We ran DFT (r2SCAN) on Y2ZnC (P63/mmc) and found that its absorption cross section per particle volume (C_abs/V) for a small sphere immersed in water, 400 to 700 nm is 23 μm²/μm³ and its absorption cross section per particle volume (C_abs/V) for a small sphere immersed in water, 700 to 1350 nm is 8.2 μm²/μm³.
We ran r2SCAN+U shifted to the HSE06 gap on AgCoPO₄ (I4̄) and found that its photon energy at which the direct absorption coefficient reaches 1 μm⁻¹ is 4.56 eV, its computed onset–gap separation (E_onset − E_gap) is 1.08 eV, its photon energy at which the direct absorption coefficient reaches 10 μm⁻¹ is 5.20 eV, its 589 nm absorption coefficient due to k-conserving transitions is 0.00 per μm and its photovoltaic efficiency limit of a 0.5 μm film from direct optical transitions is 0.0 %.
When Mg₃Ni₄Sn₂ (P3̄m1) is calculated with DFT (r2SCAN), the ε1 at 633 nm is 5.1 and the ε″(633 nm) is 14.
We ran r2SCAN+rVV10 shifted to the HSE06 gap on K3LuCl6 (R-3) and found that its photon energy at which the direct absorption coefficient reaches 1 μm⁻¹ is 6.82 eV, its computed onset–gap separation (E_onset − E_gap) is 0.15 eV, its photon energy at which the direct absorption coefficient reaches 10 μm⁻¹ is 7.20 eV, its 589 nm absorption coefficient due to k-conserving transitions is 0.00 per μm and its photovoltaic efficiency limit of a 0.5 μm film from direct optical transitions is 0.0 %.
When CoPd₆Cu₅ (Immm) is calculated with DFT (r2SCAN), the average QTAIM charge of Co is 0.57 e, the average QTAIM charge of Pd is -0.29 e and the average QTAIM charge of Cu is 0.24 e.
When Tl2US3 (P21/m) is calculated with r2SCAN+rVV10, the E_above_hull is 15 meV per atom, the cohesive energy of the solid is 4.46 eV/atom, the calculated density is 7.38 g/cm3 and the DFT+SOC formation energy is -1.091 eV/atom.
We ran r2SCAN+rVV10 shifted to the HSE06 gap on Cs2NbBrCl6 (P-1) and found that its static index of refraction (electronic only) is 2.03, its ε∞ is 4.11, its real refractive index (589 nm) is 1.48, its long-wavelength birefringence is 0.240, its Δn(589 nm) is 1.071 and its photon energy at which the direct absorption coefficient reaches 1 μm⁻¹ is 1.58 eV.
We ran DFT (r2SCAN) on Ta₄VB₆ (Cmmm) and found that its magnetic moment is 0.0 Bohr magnetons per atom.
We ran DFT (r2SCAN) on Cu₂ZnO₃ (Pmmn) and found that its dE_g/dP is -0.5 meV/GPa, its computed volumetric deformation potential of the energy gap is 0.04 eV, its computed rate of change of the minimum vertical gap with the natural logarithm of volume is 0.19 eV, its normalized volume derivative of the magnetic moment, (V/M)(dM/dV) is 0.41 and its bulk modulus B is 84.5 GPa.
We ran DFT (r2SCAN) on VCoB (Cmcm) and found that its magnetic moment is 0.6 Bohr magnetons per atom.
When Ti₃Mn₃GeSi₂ (P6̄2m) is calculated with DFT (r2SCAN), the plasma frequency is 2.27 eV, the rms band velocity at the Fermi level is 2.71 ×10⁵ m/s, the ρ0 × λ is 28.9 ×10⁻¹⁶ Ω m², the smallest principal plasma frequency is 1.59 eV, the largest principal value of ωp is 3.24 eV and the figure of merit ρλ along the optimal transport axis is 15.7 ×10⁻¹⁶ Ω m².
When C₁₈H₁₂N₂NiS₂ (P2₁/c) is calculated with r2SCAN+rVV10, the G is 7.2 GPa, the Young's modulus (Y) is 18.9 GPa, the Poisson's coefficient ν is 0.32, the calculated density is 1.86 g/cm3, the bulk modulus B is 17.1 GPa and the A^U is 2.8.
When UIBr₂ (Cmcm) is calculated with r2SCAN+rVV10, the hole effective mass along a is 0.71 m_e and the hole effective mass along the c axis is 19 m_e.
We ran hybrid DFT (HSE06) on MnCo₃Si₄ (R3) and found that its computed Eg (one spin channel) is 1.91 eV.
We ran DFT (r2SCAN) on Ti₄VIn₃ (P4/mmm) and found that its normalized volume derivative of the magnetic moment, (V/M)(dM/dV) is 5.05 and its bulk modulus B is 108 GPa.
When MnFeTi(PO₄)₃ (R3c) is calculated with r2SCAN+U, the electron DOS effective mass is 14 m_e, the Nc at 300 K is 1.3e+21 cm^-3, the energy separation to the next conduction band of the same spin is 0.06 eV, the mh* is 4.8 m_e, the mdh* is 10 m_e and the effective valence band density of states (300 K) is 8e+20 cm^-3.
When Th₆Cd₂₃ (Fm3̄m) is calculated with DFT (r2SCAN), the Th 6d electron count per atom (filled states) is 3.6, the normalized first moment of the occupied Th 6d projected density of states about EF is -1.72 eV, the Th 5f electron count per atom (filled states) is 0.4, the normalized first moment of the occupied Th 5f projected density of states about EF is -1.14 eV, the Cd 4d electron count per atom (filled states) is 10 and the normalized first moment of the occupied Cd 4d projected density of states about EF is -9.39 eV.
We ran DFT (r2SCAN) on Rb₄CdU₃O₁₂ (Im3̄m) and found that its E_form is -2.8 eV/atom.
We ran DFT (r2SCAN) on MgRuSb (P4/nmm) and found that its ε1 at 633 nm is 5.6 and its ε″(633 nm) is 13.
When TaVMo3 (Cmcm) is calculated with DFT (r2SCAN), the reflectance at 450 nm is 60 %, the reflectance at 550 nm is 60 %, the reflectance at 633 nm is 61 % and the reflectance at 650 nm is 61 %.
We ran hybrid DFT (HSE06) on RaTlBi (P3m1) and found that its computed band gap is 0.9 eV.
We ran r2SCAN+rVV10 on RuSe2 (C2/m) and found that its electronic DOS at the Fermi energy is 0.042 per eV per atom.
We ran DFT (r2SCAN) on Ca₂Cu₂Al (C2/c) and found that its bare intraband plasma frequency ħω_p is 3.87 eV, its minimum unscreened plasma energy over polarizations is 3.08 eV, its energy of the lowest plasmon mode is 11.53 eV, its plasmonic quality factor −ε1/ε2 at 633 nm is 1.0, its solar absorptance αs (opaque) is 29 % and its light transmittance τv of a 10 nm layer is 37 %.
When Na₂CeBr₆ (R3̄) is calculated with r2SCAN+rVV10, the shortest Ce–Br distance is 2.79 angstrom and the shortest Na–Br distance is 2.94 angstrom.
We ran DFT (r2SCAN) on Na₇O₂Br₃ (I4/mmm) and found that its E_above_hull is 1 meV per atom, its cohesive energy of the solid is 3.03 eV/atom and its calculated density is 2.96 g/cm3.
We ran hybrid DFT (HSE06) on Rb₂CuPS₄ (Fddd) and found that its computed direct band gap is 2.87 eV and its computed energy gap including spin-orbit interaction is 2.82 eV.
When SrCaPd2Zn (Imm2) is calculated with DFT (r2SCAN), the width of the hyperbolic frequency range is 0.00 eV and the mean imaginary part of the interband dielectric function from 800 to 2500 nm is 26.
We ran DFT (r2SCAN) on SrHgCd (P-6m2) and found that its EFG Vzz (Sr) is -0.89 ×10²¹ V/m², its EFG asymmetry parameter η at the Sr site is 0.00, its Sr quadrupolar coupling magnitude is 6.59 MHz, its highest pure quadrupole resonance frequency of strontium is 1.10 MHz, its EFG Vzz (Cd) is 15.1 ×10²¹ V/m² and its EFG asymmetry parameter η at the Cd site is 0.00.
When Ba2Pd (Pnma) is calculated with DFT (r2SCAN), the E_form is -0.4 eV/atom.
When Ca₃Te₂Se (Immm) is calculated with r2SCAN+rVV10, the second-order elastic constant C11 is 83.8 GPa, the second-order elastic constant C12 is 15.6 GPa, the second-order elastic constant C13 is 36.0 GPa, the second-order elastic constant C22 is 102 GPa, the second-order elastic constant C23 is 15.7 GPa and the second-order elastic constant C33 is 83.6 GPa.
When ZrFe₃Si₂ (C2/m) is calculated with DFT (r2SCAN), the E_form is -0.5 eV/atom.
When Hf₃IrCu₂Al₃ (P6̄2m) is calculated with DFT (r2SCAN), the worst-axis ρ0λ is 22.3 ×10⁻¹⁶ Ω m².